Computed values

Ti3SrO7 [Cmce] by r²SCAN => energy of formation -3.35 eV per atom
zirconium diiodide (ZrI2) [P63/mmc] by rev-vdW-DF2 => energy of formation -0.91 eV per atom [experiment: ZrI2 (phase not stated): formation enthalpy -259 kJ/mol (298 K)]
Al2HgAg3 [P-6m2] by r²SCAN => energy of formation 0.00 eV per atom
Zr3Sc2S9 [C2/m] by r²SCAN => energy of formation -1.93 eV per atom
rock-salt AgF [Fm-3m] by r2SCAN+rVV10 => energy of formation -1.14 eV per atom [experiment: formation enthalpy -48.5 kcal/mol, or -1.05 eV/atom (NaCl type, 298 K)]
Ti8Ga2C4Bi3 [R3m] by r²SCAN => energy of formation -0.70 eV per atom
V2MgSi21O48 [C2] by r2SCAN+rVV10 => energy of formation -2.98 eV per atom
MoVCuO6 [C2/m] by r2SCAN+U+rVV10 => energy of formation -1.83 eV per atom
In3Tl2KTe2Se4 [I4/mcm] by r2SCAN+rVV10 => energy of formation -0.74 eV per atom
CuMgP [F-43m] by r2SCAN+rVV10 => energy of formation -0.45 eV per atom
PdCu2Be6 [I41/amd] by r2SCAN+rVV10 => energy of formation -0.25 eV per atom
SnThAsN [P-3m1], ISPIN = 1 by r2SCAN+rVV10 => energy of formation -1.22 eV per atom
BaSc6Ge2N4 [P4/mmm] by r²SCAN => energy of formation -1.50 eV per atom
SrBiAlTiO6 [R3] by r²SCAN => energy of formation -2.85 eV per atom
Ga2Co3B3 [Cmcm] by r²SCAN => energy of formation -0.16 eV per atom
Ba2LiNaB12Se2 [C2/m] by r²SCAN => energy of formation -0.65 eV per atom
ScZr2C2N [Immm] by r²SCAN => energy of formation -1.30 eV per atom
Ru4Ti3Si [Im-3m] by r²SCAN => energy of formation -0.88 eV per atom
WSi [P4/mmm] by r²SCAN => energy of formation -0.22 eV per atom
Li2TeCl6 [P-31m] by r2SCAN+rVV10 => energy of formation -1.38 eV per atom
HfK2Si3O9 [P63/m] by GGA-PBEsol => energy of formation -2.90 eV per atom
W2Ti3NaN6 [R-3m] by r²SCAN => energy of formation -1.26 eV per atom
RhLaSi [P4/nmm] by r²SCAN => energy of formation -1.00 eV per atom
Zn3Ba5 [I4/mcm] by GGA-PBEsol => energy of formation -0.08 eV per atom
Au2Ca2O7 [Imma] by r²SCAN => energy of formation -1.23 eV per atom
NaB3O5 [Pna21] by r2SCAN+rVV10 => energy of formation -2.58 eV per atom [experiment: NaB3O5 (monoclinic, P21/c): formation enthalpy -2299.1 kJ/mol (298 K)]
Sr16CuHf7O32 [P2/m] by PBE0 => energy of formation -3.06 eV per atom
MgLiNaSiTe4 [I-4] by r2SCAN+rVV10 => energy of formation -0.73 eV per atom
InPt2Zr2Sb [P-4m2] by r²SCAN => energy of formation -1.10 eV per atom
FeMn4Sb4 [C2/m] by r²SCAN => energy of formation -0.11 eV per atom
barium magnesium fluoride (BaMgF4) [Cmc21] by r2SCAN+rVV10 => energy of formation -4.06 eV per atom
Th2Cs2As3 [P-3m1] by rev-vdW-DF2 => energy of formation -0.93 eV per atom